Simulation summary

Formula, Case, Functional, Remark, Result
TiN(001) in contact with B-ended Ta2B(001), -, r²SCAN+rVV10, -, work of separation 2.85 J/m²; work of adhesion (at most twice the metal's surface energy) 2.85 J/m²; spacing 2.27 Å
InAs–a-Nd0.7Dy0.3O1.5 interface, -, r²SCAN with hybrid band edges, a learned potential made the glass; this method failed its lab check; 4f levels left out, electron barrier 3.007 eV; hole barrier 1.781 eV
4H-SiC–a-Ta0.7Hf0.3O2.35 interface, -, r²SCAN with hybrid band edges, a learned potential made the glass; this method failed a lab check: barrier for electrons, electron barrier 0.513 eV
Pd3Te2(010) on a TiNiSn(110) substrate, -, r²SCAN+rVV10, -, shortest distance across 2.50 Å; interface dipole 0.64 eV
FeB4/ZnO(10-10), -, r2SCAN, -, interface energy 1.77 J/m²
Cu(001) in contact with tetragonal zirconia-type ZrO2(101), -, r²SCAN+rVV10, -, spacing 1.75 Å
Cmcm CaPtO3(011) on Pnnm PtO2(110), -, r²SCAN+rVV10, -, work of separation 2.14 J/m²; shortest distance across 2.06 Å; interface dipole -1.42 eV
Si→In substitution at the TiSi(111)/Si(001) junction interface, 0.56 x 10^14 cm^-2, r2SCAN, a nearly equal site gives another shift; the reference site may not be converged; an idealized interface; this method failed its lab check, segregation energy (from the interior of Si) -1.28 eV; segregation energy (from the interior of TiSi) -1.95 eV
Pt(001) in contact with Hf-ended SrHfO3(010), -, r²SCAN+rVV10, this method failed a lab check: a work of adhesion's change between two substrates, work of separation 1.66 J/m²; work of adhesion (at most twice the metal's surface energy) 1.66 J/m²; contact angle 110 degrees
Al(111) on Ni2Si(210) (Co2Si structure), -, r²SCAN+rVV10, this method failed its lab check, work of separation 2.92 J/m²; work of adhesion (at most twice the metal's surface energy) 2.06 J/m²; contact angle 0 degrees
Pb0.5Ca0.5SnO3/PbSnO3 heterojunction grown on PbSnO3(001), -, a dielectric-dependent hybrid+SOC, -, hole barrier from the first layer into the second 0.062 eV; theoretical first layer's gap 3.217 eV; theoretical second layer's gap 3.003 eV
Sr2NBr(10-14) on a Pb2O3(10-1) substrate, -, r²SCAN+rVV10, -, work of separation 1.31 J/m²; shortest distance across 1.48 Å; interface dipole -1.68 eV